La on W's site in free-standing monolayer 2H-WSe2 / HSE (remark: not checked against measurements) / formation energy when neutral (from double-hcp La and bcc W) 1.28 eV
S-substitutional Al in freestanding ML 2H-MoS2 / rev-vdW-DF2 (remark: not checked against measurements) / formation energy when neutral (from fcc Al and α-S) 3.62 eV
Te on S's site in free-standing monolayer 2H-WS2 / r²SCAN+rVV10 (remark: not checked against measurements) / E_f^0 referenced to solid tellurium and α-sulfur 1.37 eV
Te-substitutional Ti in freestanding ML 2H-MoTe2 / r²SCAN+rVV10 (remark: not checked against measurements) / formation energy when neutral (from hcp Ti and solid Te) 2.06 eV